Computed values

Q: What does Meep, on r2SCAN+rVV10 give for Bi$_2$SnPr$_4$ in I$\bar{4}$2d (gap: HSE06, wavelength: 193, period: 100, width: 30, height: 150)?
A: The polarization extinction ratio (PER) of the wire grid at 193 nm is 14.0 dB and the WGP transmittance at 193 nm is 30 %.

Task: estimate the Meep, on r2SCAN+rVV10 result for GaAu$_3$Ba$_4$ in Pmm2.
Answer: polarization extinction ratio (PER) of the wire grid at 193 nm 5.9 dB and WGP transmittance at 193 nm 19 %